Simulation summary

formula  symmetry  case  functional  remark  quadrupolar coupling constant χ of oxygen-17 [MHz]  N↑ − N↓ in the atom's Voronoi cell [electrons]
α-quartz SiO2  P3221  F on O's site next to interstitial H, charge -1, spin 1/2, about C1 symmetry, nucleus: O with 2 Si at 1.61 to 1.65 Å, 1.65 Å from the atom with the most spin  r2SCAN on HSE06 geometries  this charge is never the stable one  -5.64  0.014